HgZnSr<sub>2</sub>O<sub>4</sub> [P2/m] by MACE-MPA-0+D3(BJ) (machine-learned potential) => mixing energy relative to SrZnO<sub>2</sub> and SrHgO<sub>2</sub> in the R-3m structure 0.220 meV atom⁻¹
ZrHf<sub>3</sub>P<sub>4</sub> [P3m1], neutral Hf<sub>Zr</sub>, 32-atom supercell, referenced to the pure elements by GGA-PBEsol => defect formation energy 0.22 eV
Ir<sub>3</sub>Hf<sub>5</sub> [P6<sub>3</sub>/mcm], Sc<sub>Hf</sub> (8-fold site), sublattice concentration 1/20 by HSE => average DOS within approximately ±0.4 eV of the Fermi level 0.683 states/eV per atom
Co3Pd2 [P63/mmc], In substituting for Pd, 6.25% In by r²SCAN => unit cell dimension a 2.643 Å, cell length c 21.17 Å, ⟨d<sub>NN</sub>⟩ (dopant site, 12-fold coordination) 2.691 Å, change in cell volume per atom 1.041 %
Pt<sub>3</sub>RhCa<sub>2</sub> [R-3m], neutral V<sub>Rh</sub>, 24-atom simulation cell by r²SCAN => average displacement of first-nearest-neighbor atoms away from the defect site 0.023 Å, maximum host-atom displacement 0.055 Å
Ag6InSb [I4/mmm] by MS-PBEl => E<sub>form</sub> 0.00 eV/atom
Cu<sub>4</sub>Pt<sub>3</sub>(100) surface [C2/m], film thickness 15.6 Å by r²SCAN => mean nearest-neighbor separation 2.559 Å, extent of the slab's atomic coordinates along the surface normal 14.69 Å, minimum nearest-neighbour distance 2.522 Å
GaNb<sub>6</sub>Ti [Amm2], Si<sub>Ga</sub>, sublattice concentration 1/4 by GGA-PBEsol => substitutional energy -0.33 eV